B3LYP gives Ta16LuBa7O48 (Cm, #8) a ρ of 7.05 g/cc and an energy relative to competing phases of 36 meV per atom.

r2SCAN+rVV10 predicts that Pd2K2Ge (R-3m, #166) has a ρ of 3.67 g/cc, an energy relative to competing phases of 57 meV per atom and an E_coh of 3.23 eV per atom.

r2SCAN+rVV10 predicts that Ta2Ba3S7 (I4/mmm, #139) has a ρ of 5.66 g/cc, an energy relative to competing phases of 30 meV per atom, an E_coh of 5.60 eV per atom and a D(EF) of 0.20 per eV per atom.

HSE06 hybrid DFT predicts that Cr7PdMn16O32 (P1, #1) has a ρ of 5.05 g/cc and an energy relative to competing phases of 38 meV per atom.

r2SCAN+rVV10 predicts that Al2ScGe (P4/mmm, #123) has a ρ of 4.15 g/cc, an energy relative to competing phases of 74 meV per atom, an E_coh of 4.36 eV per atom and a D(EF) of 0.35 per eV per atom.

r2SCAN meta-GGA predicts that RhCuS4 (P21/c, #14) has a ρ of 5.14 g/cc, an energy relative to competing phases of 10 meV per atom, an E_coh of 3.92 eV per atom and a D(EF) of 0.31 per eV per atom.

r2SCAN+D4 gives NdTe5 (Pnma, #62) a ρ of 6.12 g/cc, an energy relative to competing phases of 61 meV per atom and a D(EF) of 0.17 per eV per atom.

r2SCAN meta-GGA gives HfPd7P2 (I4/mmm) a ρ of 10.58 g/cc, an energy relative to competing phases of 16 meV per atom, an E_coh of 4.85 eV per atom and a D(EF) of 0.36 per eV per atom.

r2SCAN meta-GGA gives Zr4N5 (C2/m, #12) a ρ of 6.07 g/cc, an energy relative to competing phases of -6 meV per atom, an E_coh of 7.03 eV per atom and a D(EF) of 0.22 per eV per atom.

DFT (PBEsol) gives Ag3Ca4Li (Pmm2, #25) a ρ of 3.83 g/cc, an energy relative to competing phases of 24 meV per atom and a D(EF) of 0.63 per eV per atom.

r2SCAN meta-GGA predicts that HgAg2SiSeS3 (Pc, #7) has a ρ of 5.55 g/cc, an energy relative to competing phases of 23 meV per atom and an E_coh of 3.18 eV per atom.

r2SCAN meta-GGA predicts that Cd8Zn3OsTe12 (P1) has a ρ of 5.96 g/cc, an energy relative to competing phases of 142 meV per atom and an E_coh of 2.40 eV per atom.

r2SCAN meta-GGA gives GdNaO2 (I41/amd, #141) a ρ of 6.22 g/cc, an energy relative to competing phases of -117 meV per atom and an E_coh of 5.65 eV per atom.

r2SCAN+D4 predicts that VSe5 (Cmcm, #63) has a ρ of 5.13 g/cc, an energy relative to competing phases of 18 meV per atom and a D(EF) of 0.02 per eV per atom.

r2SCAN+rVV10 predicts that BiRb3Br6 (Pnma, #62) has a ρ of 4.25 g/cc, an energy relative to competing phases of -7 meV per atom and an E_coh of 2.97 eV per atom. As measured, BiRb3Br6 (phase not stated) has a density of 4.19 g/cm³ (single crystal).

r2SCAN meta-GGA predicts that Cu4SrSi (P-6m2, #187) has a ρ of 6.42 g/cc, an E_coh of 3.80 eV per atom and a D(EF) of 0.523 per eV per atom.

r2SCAN meta-GGA predicts that Ga2WTa2 (P4/mbm, #127) has a ρ of 14.32 g/cc, an E_coh of 6.13 eV per atom and a D(EF) of 0.272 per eV per atom.

r2SCAN meta-GGA predicts that Mg2Ge2As3P (C2, #5) has a ρ of 3.89 g/cc, an energy relative to competing phases of 12 meV per atom and an E_coh of 3.26 eV per atom.

r2SCAN meta-GGA gives Al3Zr4Ge (Pmm2, #25) a ρ of 5.47 g/cc, an energy relative to competing phases of 47 meV per atom, an E_coh of 5.30 eV per atom and a D(EF) of 0.58 per eV per atom.

DFT-LDA predicts that SnTi3C2 (P63/mmc, #194) has a ρ of 6.27 g/cc, an energy relative to competing phases of -17 meV per atom and a D(EF) of 0.33 per eV per atom. In the lab, SnTi3C2 (P63/mmc) shows a density of 5.95 g/cm³ (theoretical density from lattice parameters).

r2SCAN meta-GGA predicts that Hf2O (Pnnm, #58) has a ρ of 13.55 g/cc, an energy relative to competing phases of 51 meV per atom, an E_coh of 7.07 eV per atom and a D(EF) of 0.25 per eV per atom.

r2SCAN meta-GGA predicts that dicobalt silicate (Imma, #74) has a ρ of 5.10 g/cc, an energy relative to competing phases of 67 meV per atom and an E_coh of 5.55 eV per atom. When it is measured, the density is 5.05 g/cm³ (beta (modified spinel)).

r2SCAN meta-GGA predicts that MgY2Se4 (Fd-3m, #227) has a ρ of 4.37 g/cc, an energy relative to competing phases of 2 meV per atom and an E_coh of 4.85 eV per atom.

r2SCAN meta-GGA gives Ga3Zn4Co8Ge (C2/m, #12) a ρ of 9.02 g/cc, an energy relative to competing phases of 40 meV per atom, an E_coh of 3.58 eV per atom and a D(EF) of 0.39 per eV per atom.